DFT results

## surface-hydroxylated m-HfO₂(-111) (2.3 OH_t and 2.3 OH_br per nm²), surface Hf atom (bonded to 6 O, and to N of the adsorbate; 1.7 Å below the adsorbate-free surface's top heavy atom; one of 2 alike) beside the adsorbed product of the step O-Hf(NEtMe)3* → O-Hf(NEtMe)(NMeCHMe)* + HNEtMe (earlier: Hf(NEtMe)4 binds at O-H and loses NEtMe as HNEtMe), θ = 0.76 nm⁻²
r²SCAN on r²SCAN+rVV10 geometries results
remark: the product may have lower forms
Hf Bader charge (ground state): 2.63 e
spread of the Hf 4f7/2 initial-state shifts across like atoms (highest minus lowest): 0.23 eV